DFT results

Within rev-vdW-DF2, Pd4Se3S5 (space group P3m1) (remark: doubtful: it includes the strain energy of another functional's geometry) is found to have a mixing energy relative to PdSe₂ and PdS₂ in the P3̄m1 structure of 5.288 meV/atom. Within vdW-DF-C09, PdSeS (space group P3m1) (remark: doubtful: it includes the strain energy of another functional's geometry) is found to have a mixing energy relative to PdSe₂ and PdS₂ in the P3̄m1 structure of 6.823 meV/atom. Within vdW-DF-C09, Pd₄SeS₇ (space group P3m1) (remark: doubtful: it includes the strain energy of another functional's geometry) is found to have a mixing energy relative to PdSe₂ and PdS₂ in the P3̄m1 structure of 3.008 meV/atom. Pd4Se7S (space group P3m1) was studied in rMS-RPBEl (remark: doubtful: it includes the strain energy of another functional's geometry), where its mixing energy relative to PdSe₂ and PdS₂ in the P3̄m1 structure equals 2.368 meV/atom.